Simulation summary

| Formula | Space group | Method | Remark | Electron band mass [m₀] |
|---|---|---|---|---|
| CsTaF6 | Fm-3m | r2SCAN | doubtful | 8.25 |
| orthorhombic Be3CdSe2Te2 | Fmm2 | PBEsol+D3(BJ) | - | 0.30 |
| Zn2Mg2SeTe3 | R3m | MS1 | - | 0.14 |
| orthorhombic KLi2F3 | Immm | HSE06 | - | 0.63 |
| cubic Sr2CdH6 | Fm-3m | PBEsol | - | 0.44 |
| BaMg2P2O8 | P-3 | PBEsol | - | 0.50 |
| GaAlSe2 | P-6m2 | r²SCAN+D3(BJ) | - | 0.58 |
| monoclinic Sc2InYN4 | C2/m | PBEsol | - | 0.42 |
| monoclinic ordered K0.5Na0.5MgSn2O5F | C2/m | r²SCAN+rVV10 | - | 0.42 |
| rhombohedral ordered BaSr0.5Ca0.5BiBr | R3m | r²SCAN+D4 | doubtful | 0.79 |
| LiCa2AgCl6 | R3 | PBEsol | - | 0.48 |
| rhombohedral Cs2FCl | R-3m | PBEsol | - | 0.40 |
| tetragonal RbHCl2 | I4/mcm | PBEsol | - | 0.41 |
| rhombohedral NaLaSSe | R3m | PBEsol | - | 0.60 |
| monoclinic LiAgAl2TeSe3 | Cm | PBEsol | - | 0.19 |
| triclinic CuAgGa2S2Se2 | P1 | PBEsol | - | 0.08 |